## Rb3AuPb4 (Pmmn)
r2SCAN results
compression modulus: 14 GPa

## SnHg3Ca (I4mm)
r2SCAN results
net magnetic moment μ: 0.00 Bohr magnetons per atom

## Ni3Si (I-4), (110) surface, no spin
r2SCAN results
surface formation energy: 1.92 J/m2

## TiScSb (P4/nmm)
r2SCAN+rVV10 results
compression modulus: 98 GPa